r²SCAN+D3(BJ) predicts that MnCoO4 (P21) has a computed energy band gap of 0.6 eV.
PBEsol+SOC gives tetragonal Co₂PtGeSi₂ (P4/mmm) (on the lattice of Co2NiGeSi2) a density of states within about 0.2 eV of the Fermi energy of 0.793 states/eV per atom.
AM05 predicts that rhombohedral TiIn₂AlO₆ (R3) has a magnetic moment of 0.1 μ_B/atom.
HSE06 gives rhombohedral Hf₂GaAl₃ (R3̄m) (remark: doubtful) a density of states within about 0.2 eV of the Fermi energy of 0.168 states/eV per atom.
MS-B86bl gives orthorhombic Co₄Ni (Immm) a magnetic moment of 1.5 μ_B/atom.
SOGGA11 predicts that Pb8S5SeTe2 (P2/m) (+4.5% uniaxial strain along [001], other dimensions held) has a strain energy E_s of 11.14 meV atom⁻¹ and a uniaxial normal stress (compression negative) of 3.045 GPa.
PBE0 predicts that cubic Cs₂KSbF₆ (Fm3̄m) has a strong optical absorption onset E_onset at 10 μm⁻¹ of 6.144 eV, a R(589 nm) of 4.723 %, a refractive index at a wavelength of 589 nm of 1.555, an absorption index k at 589 nm of 0.000, a refractive index at a wavelength of 193 nm of 2.131 and an absorption index k at 193 nm of 0.686.
rev-vdW-DF2 gives hexagonal HfMoS₂Te₂ (P6̄m2) a volume per atom of 23 Å³ per atom.